{"formula": "α-cristobalite SiO2(101) with 4.9 single silanols per nm²", "case": "band of the O-H stretch of OH bonded to Si (one mode per cell) at the reacting site before the step O-SiMe3* + Sn(NMe2)4 → O-Sn(NMe2)3* + SiMe3(NMe2) (earlier: SiMe3(NMe2) binds at O-H and loses NMe2 as HNMe2), 1.6 nm² cell", "xc": "r2SCAN+rVV10", "remark": "not checked against measurements", "IR band intensity per simulation cell (electric field along the surface normal) [km/mol]": 29}